First-principles data

## Hg2Mg3S5 in R3m
PET-OMat-S (machine-learned potential) results
atomic volume: 24.6 Å^3/atom

## MgLuNO in P4/mmm, No. 123
r²SCAN results
ρ: 7.983 g/cm^3
mean nearest-neighbour distance: 2.234 angstrom
a: 3.267 angstrom
c-axis length: 4.468 angstrom
mean bond length between the Lu site and its 6 nearest neighbours: 2.285 angstrom

## Co$_{2}$NbSi$_{2}$ in I4/mmm, No. 139
LDA results
atomic volume: 12.3 Å^3/atom

## alpha-SnS in Pnma, -3.6% biaxial strain in the (010) plane, other dimensions held
LAK results
theoretical VBM–CBM gap: 1.10 eV
experiment: unstrained SnS (orthorhombic, Pnma): band gap = 1.08 eV